We ran r2SCAN meta-GGA on HfSnO4 (Amm2) and found that its decomposition energy (negative if stable) is 23 meV per atom. We ran HSE06 hybrid DFT on HfV4O12 (R-3) and found that its decomposition energy (negative if stable) is 33 meV per atom. When Cs2HgBe11NiHf12Te12 (P1) is calculated with r2SCAN+rVV10 (remark: with spin-orbit coupling), the decomposition energy (negative if stable) is 31 meV per atom. When Al12Hf35N25 (C2/m) is calculated with r2SCAN meta-GGA, the decomposition energy (negative if stable) is 36 meV per atom, the cohesive energy per atom is 6.80 eV per atom and the DOS(EF) is 0.24 per eV per atom. When Li8Sr8Mg2Ga8Al13SiN31 (P1) is calculated with r2SCAN meta-GGA, the decomposition energy (negative if stable) is 45 meV per atom. When Ba7CuNb16O48 (Pm) is calculated with r2SCANh, the decomposition energy (negative if stable) is 16 meV per atom. We ran r2SCAN+rVV10 on Ca3GeSe3S (P21) and found that its decomposition energy (negative if stable) is 29 meV per atom. We ran r2SCAN+U+rVV10 on Mn3O2(TeO3)2 (C2) and found that its decomposition energy (negative if stable) is 46 meV per atom. We ran r2SCAN+U on Mg4NiO5 (Fdd2) and found that its decomposition energy (negative if stable) is 81 meV per atom. We ran r2SCAN meta-GGA on ScZr2Pd2 (I4/mmm) and found that its decomposition energy (negative if stable) is 6 meV per atom and its DOS(EF) is 0.60 per eV per atom. We ran r2SCAN+rVV10 on CsSe3S3 (P-1) and found that its decomposition energy (negative if stable) is 35 meV per atom. We ran r2SCAN meta-GGA on LiTa6Nb12C15S6 (P31m) and found that its decomposition energy (negative if stable) is 16 meV per atom, its cohesive energy per atom is 7.31 eV per atom and its DOS(EF) is 0.13 per eV per atom. When LaBiO2Te (I4mm) is calculated with r2SCAN+rVV10 (remark: with spin-orbit coupling), the decomposition energy (negative if stable) is 72 meV per atom. We ran r2SCAN meta-GGA on WNiPd (Pmmn) (remark: with spin-orbit coupling) and found that its decomposition energy (negative if stable) is 67 meV per atom. We ran r2SCAN meta-GGA on Ca2Cd15Al2Si6O32 (P-1) and found that its decomposition energy (negative if stable) is 44 meV per atom. We ran r2SCAN meta-GGA on Ba2O(O2) (P4/nmm) and found that its decomposition energy (negative if stable) is 20 meV per atom. When PdZn2 (Fddd) is calculated with r2SCAN meta-GGA, the decomposition energy (negative if stable) is 6 meV per atom. When La6Nd4Ir23 (C2/m) is calculated with r2SCAN meta-GGA, the decomposition energy (negative if stable) is 40 meV per atom. When Ti6Sn3C4 (P-6m2) is calculated with r2SCAN meta-GGA, the decomposition energy (negative if stable) is 31 meV per atom and the DOS(EF) is 0.27 per eV per atom. When Hf2Ta5Ge2C6 (P-3m1) is calculated with r2SCAN+rVV10 (remark: with spin-orbit coupling), the decomposition energy (negative if stable) is 31 meV per atom. We ran r2SCAN+rVV10 on Ca3Mg2RuO3 (P4/mmm) and found that its decomposition energy (negative if stable) is 99 meV per atom. When MoPoTe (P63mc) is calculated with optB86b-vdW (remark: with spin-orbit coupling), the decomposition energy (negative if stable) is 99 meV per atom. When Li6Be2O5 (P-1) is calculated with r2SCAN meta-GGA, the decomposition energy (negative if stable) is 16 meV per atom. When CaLa7Bi7TeO32 (P2) is calculated with r2SCAN meta-GGA, the decomposition energy (negative if stable) is 40 meV per atom. We ran r2SCAN meta-GGA on PtAg3 (Pm-3m) (remark: with spin-orbit coupling) and found that its decomposition energy (negative if stable) is 37 meV per atom. When LiCu15B16OSe31 (P1) is calculated with r2SCANh, the decomposition energy (negative if stable) is 32 meV per atom. We ran r2SCAN+D4 on GaTiTeSe2Cl (P-3m1) and found that its decomposition energy (negative if stable) is 67 meV per atom. When K8Hg3CdTe4 (Pm-3m) is calculated with r2SCAN+rVV10 (remark: with spin-orbit coupling), the decomposition energy (negative if stable) is 69 meV per atom. When HgAl4 (P21/m) is calculated with r2SCAN meta-GGA, the decomposition energy (negative if stable) is 34 meV per atom. We ran r2SCAN meta-GGA on Na8GaAl4HSi6BO26F (P1) and found that its decomposition energy (negative if stable) is 24 meV per atom. When AgMg8Cd7Te16 (P1) is calculated with r2SCAN meta-GGA, the decomposition energy (negative if stable) is 28 meV per atom and the DOS(EF) is 0.31 per eV per atom. When YV6S8 (P2/m) is calculated with r2SCAN meta-GGA, the decomposition energy (negative if stable) is 43 meV per atom.